Simulation summary

DFT (r2SCAN) predicts that La3Cu2Zn2Si4 (space group Immm) has a heat of formation of -0.66 eV/atom. r2SCAN+rVV10 gives TlSbSe2 (space group P2_1/m) a heat of formation of -0.39 eV/atom.